Simulation summary

| Compound | Space group | Case | Method | Remark | Result |
|---|---|---|---|---|---|
| Cu(CH3NC(CH2)NCH3)* → Cu* + CH3NC(CH2)NCH3* on the Al/Cu-terminated θ-CuAl2(101) surface | - | - | harmonic transition-state theory on optB88-vdW//rev-vdW-DF2 | the same calculation in rev-vdW-DF2 missed its lab check on barriers; the saddle has no imaginary mode on a rigid slab | log10 of the forward rate constant in s⁻¹ at 200 °C 8.2; log10 of the forward rate constant in s⁻¹ at 300 °C 9.0; log10 of the forward rate constant in s⁻¹ at 400 °C 9.6; base-10 logarithm of the per-site reverse rate constant in s⁻¹ at 300 °C and unit coverages 7.7 |
| TiN(111) with a full NH adlayer extending the nitrogen sublattice | - | Al atom (in AlCl2; bonded to 2 Cl, and to 2 N of the surface) of the adsorbed product of the step N-H* + AlCl3 → N-AlCl2* + HCl, coverage 1.08 per nm² | PBEsol ΔSCF on r²SCAN+rVV10 geometries | not checked against measurements; an idealized termination; the product may have lower forms | work-function-corrected Al 2p3/2 binding energy shift vs. Al with 3 bonded Cl neighbours in AlCl3 vapour (Φ of the adsorbate-free surface added) -5.82 eV |
| a rearranged form of α-cristobalite SiO2(101) with NH2, after adsorbing 3.7 HF per nm² | - | 1.63 nm² cell | HSE06//r²SCAN+rVV10 | the surface is metastable, as it has a lower form | ΔE_vac vs. the unmodified surface (referenced to the potential deep in the slab) 0.42 eV |
| baddeleyite-type hafnium dioxide | - | F_i-Nb_Hf complex, charge -2, spin 1, about C1 symmetry | DD-PBE0 on HSE06 geometries | - | spin population summed over all F atoms 0.01 electrons; spin population summed over all Hf atoms 0.10 electrons; spin population summed over all Nb atoms 1.47 electrons; spin population summed over all O atoms 0.42 electrons |
| amorphous indium gallium zinc oxide with an atomic ratio of In:Ga:Zn = 1:1:2 | - | O atom (neighbours Zn at 1.96 Å (which has 4 O), Zn at 1.98 Å (4 O), Zn at 2.01 Å (4 O), In at 2.20 Å (6 O); 2.57 Å from the defect) at an O vacancy (charge 0; the missing O was bonded to 1 Ga and 3 Zn; nearest metals Ga at 1.4 Å, Zn at 1.7 Å, Zn at 2.0 Å, Zn at 2.2 Å and In at 2.9 Å), 1 eV broadening, energy scale calibrated to ZnO's measured peak | r²SCAN with half a core hole | not checked against measurements; a learned potential made the glass | O K-edge XANES peak height (absolute cross section, peak 1 of 3) 1.38 Mb; oxygen K-edge photoabsorption cross section at peak 2 of 3 0.73 Mb; O K-edge XANES peak cross-section (peak 3 of 3) 0.82 Mb |
| bare Ge(100), with buckled dimers (p(2×2)) | - | C atom (bonded to H, C and N; C-C 1.36 Å, C-N 1.38 Å) of intact adsorbed pyrrole, coverage 0.78 per nm² | HSE06 ΔSCF on r²SCAN+rVV10 geometries | not checked against measurements; less sure, as electrons probably drifted into a level that the hole pulls down | core-level C 1s binding-energy shift (relative to C bonded to H, N and C in gaseous pyrrole) -0.39 eV |
| reaction Rh(MeCp)(chd)(g) + 33/4 O2(g) → Rh(s) + C6H6(g) + 6 CO2(g) + 9/2 H2O(g) | - | chd: 1,3-cyclohexadiene | ωB97M-V with measured sublimation enthalpies | this method missed its lab check | heat of reaction at 298 K (ΔH) -36.63 eV |
| gas-phase dissociation S(OiPr)2 → S(OiPr) + OiPr | - | - | CCSD(T)//ωB97X-D3(BJ) | not checked against measurements | bond dissociation energy at 0 K 2.84 eV |
| 4H-silicon carbide | - | complex of vanadium on the Si site and F on the C site, 4H polytype, charge +1, spin 3/2, on the hexagonal site of C and the quasi-cubic site of Si, about C1 symmetry, nucleus: Si with 4 C at 1.85 to 1.89 Å, 3.16 Å from the atom with the most spin | HSE | this charge is never the stable one; a state with opposed spins is lower; the ground state is unsure; the isotropic part lacks core polarization | smallest-magnitude principal value of the ²⁹Si hyperfine tensor -9.69 MHz; intermediate-magnitude principal value of the ²⁹Si hyperfine tensor -9.95 MHz; largest-magnitude principal value of the ²⁹Si hyperfine tensor -12.0 MHz |
| cubic gold | #225 | point defect Mo_Au | r²SCAN | not checked against measurements | heat of solution of Mo from bulk molybdenum 1.30 eV |
| amorphous oxide of In and Zn in the atomic ratio 1:5 | - | O atom (bonded to 1 In and 3 Zn at 1.94 to 2.15 Å), defect-free, quenched sample 4 | HSE06 on r²SCAN geometries | such values missed their lab check; a learned potential made the glass | C_Q (e²qQ/h) of ¹⁷O -3.66 MHz |
| hcp Ru (10-11)[1-210] symmetric tilt grain boundary containing Cr | - | one solute atom per 0.66 nm² | RPBE | the same calculation in r2SCAN missed its lab check | minimum segregation energy over all sites, relative to a substitutional site in bulk Ru (negative if bound) -0.27 eV |
| hydroxyl-terminated α-Al2O3(0001) (15.3 μ-OH/nm²) | - | band of the O-H stretch of weakly hydrogen-bonded OH bonded to two Al and Hf (2 modes per cell) at the reacting site before the step O-H* + (O)2HfCl2* → (O)3HfCl* + HCl (earlier: HfCl4 binds at O-H and loses Cl as HCl, then the grafted group loses Cl as HCl to another O-H), 1.4 nm² cell | GGA-PBEsol | such values missed their lab check in r2SCAN+rVV10 | intensity-weighted centroid of the harmonic frequencies 3510 cm-1 |
| adsorbed SiH4 on CoSi(100) (mixed Co/Si termination, PF3 precoverage 4.3 nm⁻²) | - | 1.17 nm² cell | optB88-vdW//rev-vdW-DF2 | the same calculation in rev-vdW-DF2 missed its lab check on clean surfaces; it may split as it lands | ΔE_ads relative to the clean surface (positive = weaker adsorption) -0.06 eV |
| orthorhombic zirconium disilicide | #63 | point defect Y_Si, the lowest of the inequivalent sites, rich limits set by the pure elements or spontaneous vacancies, ignoring other compounds | optB86b-vdW on r²SCAN geometries | not checked against measurements | Y impurity formation energy in the Zr-rich limit, referenced to bulk Y 0.84 eV; Y impurity formation energy in the Si-rich limit, referenced to bulk Y 1.85 eV |
| zincblende gallium(III) phosphide | - | point defect O_P, charge +1, C3v symmetry, further mode above the host's phonon bands: the 2nd highest of 2, largest on a P with 4 Ga as neighbours | r²SCAN | - | harm. freq. 406 cm-1 |
| amorphous oxide of In and Ga in the atomic ratio 1:2 | - | Ga atom (bonded to 4 O; 3.44 Å from the defect) at an O vacancy holding one H (charge -1; as H on metal; the missing O was bonded to 2 In and 1 Ga; nearest metals In at 1.6 Å, Ga at 1.8 Å, In at 2.5 Å, Ga at 3.1 Å and Ga at 3.3 Å) | r²SCAN | not checked against measurements; a learned potential made the glass; metals trap two of the electrons, and in HSE06 such forms are almost never as stable as charge +1; without the cell's charged background, about 0.2 eV higher per unit of positive charge; with the core hole its sign may differ | Ga 1s binding energy shift in the initial-state approximation, relative to the Ga mean in the pristine film -0.59 eV; initial-state Ga 1s core-level binding energy shift relative to the same atom in the defect-free structure -0.14 eV |
| O_i near the a-ZrO2/a-SiO2 interface | - | 0.4 Å into the amorphous ZrO2 from interface 1, bonded to 1 O + 1 Zr at charge +2, bonded to 1 Si + 1 Zr at charge -2 | HSE | one site in one model; a metastable level; includes a wider rearrangement of the stack; not converged with the cell's size; this method missed its lab check | (+1/-2) charge transition level above the a-ZrO2 VBM 1.34 eV; (0/-1) charge transition level above the a-ZrO2 VBM 1.57 eV; depth of the (0/-1) defect level below the conduction band edge of amorphous ZrO2 3.49 eV; (0/-1) charge transition level above the a-SiO2 VBM 2.34 eV; depth of the (0/-1) defect level below the conduction band edge of amorphous SiO2 5.13 eV; (-1/-2) charge transition level above the a-ZrO2 VBM 1.12 eV |
| the aqueous cleavage of the Zn-O bond of Zn(OH)(H2O)2-OZn(OH)(H2O)2 (a cluster model of an oxide of In, Ga, Zn or Sn, such as IGZO or ITO) by oxalic acid | - | 3 further explicit waters, etchant at 1 mol/L, a path on which the metal first binds the new group | ωB97M-V/SMD//B3LYP-D4 | this method missed its lab check; the change with temperature is unreliable; the metal has fewer neighbors than in many solids, so may react far more easily than its film; the metal may hold too few waters; ωB97M-V's barriers on metals are below measured ones; forms with a further bridge, which can be much lower, were left out | Gibbs free energy barrier at 80 °C (largest rise from the reactants or any preceding minimum) 39.6 kJ/mol; log10(k_Eyring/s⁻¹) per bond at 80 °C with 1 mol/L etchant 7.0 |
| wurtzite zinc(II) oxide | #186 | Zn_i-N_O complex, in its lowest form at each charge | HSEsol | not checked against measurements | defect relaxation volume in charge state +1 at E_F = E_VBM 12.9 Å^3; ΔV_rel (q = +1, E_F = E_C) 15.2 Å^3; sensitivity of the defect formation energy to biaxial tensile strain in the (001) plane, charge state +1, electron chemical potential at the VBM -127 meV/%; strain derivative of the defect formation energy for uniaxial stress along [100] (tensile strain positive), charge state +1, E_F at the VBM, minimum over defect orientations -58 meV/%; max. dE_f/dε over orientations (uniaxial stress ∥ [100], tensile ε > 0, q = +1, E_F = E_VBM) -16 meV/% |
| thermal ALD cycle Co2(CO)8 → purge → Si2H6 → purge for CoSi2 on the Si-terminated (111) surface of CoSi2 | - | doses: 10 Pa for 2 s then 100 Pa for 10 s, with 5 s purges | a mean-field microkinetic model on RPBE//rev-vdW-DF2 (worse than guessing on published processes) | this model missed its lab check; growth from the precursor alone may be false; the model has no sink for the precursor's carbon, so any that stays limits growth | T_min of the ALD window (scan range 50–400 °C) 275 °C |
| (0001) surface of β-Si3N4 with NH2 and NH coverages of 6.0 and 6.0 nm⁻² | - | C atom (in a molecule with no bond to the surface; bonded to 3 H and C; one of 3 alike) of intact adsorbed (3-aminopropyl)triethoxysilane, coverage 0.67 per nm² | HSE06 ΔSCF on r²SCAN+rVV10 geometries | its lab check passed, but had no case like this | binding energy E_b of the carbon 1s level with respect to the vacuum level of the surface without adsorbates (calibrated to one measured line) 289.51 eV |
| Si–N bond cleavage by aqueous H2F3⁻ in the silicon nitride cluster model Si(NHSiH3)2(NH2)-NH2 | - | 3 further explicit waters, etchant at 1 mol/L, associative path | PBE0-D3(BJ)/SMD//B3LYP-D4 | this method missed its lab check; the change with temperature is unreliable; another path, with a much lower barrier, may be taken instead; a deeper minimum may come first, from which it would be higher; ωB97M-V's Si-N barriers are far below those from measured etch rates | log10(k_Eyring/s⁻¹) per bond at 80 °C with 1 mol/L etchant 8.8 |
| amorphous Al2O3 film on amorphous InGa3Zn2O8 | - | O atom (bonded to 2 Ga at 1.82 to 2.10 Å, 1 Zn at 2.01 Å and 1 In at 2.24 Å; 4.6 Å from the defect's centre; 4.6 Å into the amorphous InGa3Zn2O8 from the interface) at an O vacancy (charge +2; 6.5 Å into the amorphous InGa3Zn2O8 from the interface) in a stack | HSE06 ΔSCF | atoms' shifts narrowly missed their lab check; one small model of the interface; includes a wider rearrangement of the stack; atoms move off their sites | ΔBE(O 1s) vs. the interior mean of defect-free amorphous InGa3Zn2O8 0.44 eV |